{"formula": "OH-terminated α-cristobalite SiO2(101) bearing 4.9 single Si–OH groups per square nanometer", "case": "N atom (in CH4Cl2HfN; bonded to H, C and Hf; accepting an H bond from O) of the adsorbed product of the step O-HfCl3* + MeNH2 → O-HfCl2(NHMe)* + HCl (earlier: HfCl4 binds at O-H and loses Cl as HCl), adsorption density 0.61 nm⁻²", "xc": "r²SCAN on r²SCAN+rVV10 geometries", "remark": "the product may have lower forms", "Bader charge of N (ground state) [e]": -1.36, "Bader charge of N (with the core hole, counting its charge) [e]": -1.23, "adsorbate's gain of Bader electrons with the core hole (which overstates the charge transfer)": 0.17}
{"formula": "β-Si3N4 (0001) facet functionalized with NH2 at 6.0/nm² and NH at 6.0/nm²", "case": "N atom (in C7H13HfN2; bonded to 2 H and Hf; donating an H bond to N) of the adsorbed product of the step N-Hf(C5H5)(NMe2)2* + NH3 → N-Hf(C5H5)(NH2)(NMe2)* + HNMe2 (earlier: HfCp(NMe2)3 binds at N-H and loses NMe2 as HNMe2), adsorption density 0.67 nm⁻²", "xc": "r²SCAN on r²SCAN+rVV10 geometries", "remark": "the product may have lower forms", "Bader charge of N (ground state) [e]": -1.42, "Bader charge of N (with the core hole, counting its charge) [e]": -1.30, "adsorbate's gain of Bader electrons with the core hole (which overstates the charge transfer)": 0.17}
{"formula": "GaN (gallium nitride)", "case": "Mg incorporated on the Ga sublattice neighboring F at an interstitial site (Mg_Ga–F_i), charge -2, atom: N with 3 Ga at 1.87 to 1.94 Å and 1 Mg at 2.11 Å, 2.1 Å from the defect", "xc": "r2SCAN", "Bader charge of N (ground state) [e]": -1.71, "change in the Bader charge of N (from the perfect crystal) [e]": -0.10}
{"formula": "AlN (aluminum nitride)", "case": "C incorporated on the N sublattice neighboring a vacant Al site (CN–VAl), charge -2, atom: N with 3 Al at 1.80 to 1.82 Å, 2.1 Å from the defect", "xc": "r2SCAN", "Bader charge of N (ground state) [e]": -2.27, "change in the Bader charge of N (from the perfect crystal) [e]": 0.13}